Computed values

hexagonal SmH3 in P-3c1, trigonal, (10-11) face, terminated by 2 H over H and Sm, from the bulk band edges by HSE (remark: 4f levels left out) => E_vac − E_CBM 3.9 eV
tetragonal CaAu2O4 (calcium gold oxide) in I41/a, tetragonal, Y-for-Ca substitution by HSE (remark: further charges may be stable) => trap level Et − Ev (+1/0) 2.91 eV, donor ionization energy (+1/0) 0.44 eV